{"formula": "CaScPd", "sg": "P4/nmm, No. 129", "xc": "r2SCAN", "resistivity times mean free path along worst axis [×10⁻¹⁶ Ω m²]": 21.6}